| compound | symmetry | system | method | remark | result |
|---|---|---|---|---|---|
| InGa2 | #139 | - | DFT (PBEsol) | - | elastic constant C44 10.32 GPa |
| HfSbO4 | #12 | - | vdW-DF2 | - | energy of formation -2.36 eV per atom |
| Rh2B3 | #194 | - | hybrid DFT (HSE06) | - | density of states within about 0.2 eV of the Fermi level 0.312 states/eV per atom; shear modulus (Hill average) 94.25 GPa; Young's modulus (Hill average) 254.5 GPa; elastic constant C11 331.4 GPa; elastic constant C12 224.2 GPa; elastic constant C13 225.3 GPa |
| Nb2PbC | #194 | - | revTPSS | - | calculated band gap 0.00 eV |
| TaMoRu2Ni2Si6 | #8 | - | DFT (r2SCAN) | - | lattice constant a 13.60 Å; lattice constant b 3.916 Å; lattice constant c 6.788 Å; density 7.125 g/cm³; mean distance to the nearest neighbour 2.409 Å; β of the conventional cell 99.50 ° |
| NaMoIn2F6 | #225 | - | DFT (r2SCAN) | doubtful | hole mass (harmonic mean over directions) 7.860 m_e |
| ordered LaCuAs0.75P0.25 | #44 | P = 6 GPa | PET-OMat-S (machine-learned potential) | - | volume 20.0 Å³ per atom |
| Mn3Pt5 | #10 | (001) in-plane biaxial strain of -1% | DFT (PBEsol) | - | density of states within about 0.4 eV of the Fermi level 0.681 states/eV per atom; largest spin moment on one atom 3.566 μB; energy relative to the unstrained cell 3.485 meV/atom; mean in-plane stress, positive in tension -3.977 GPa |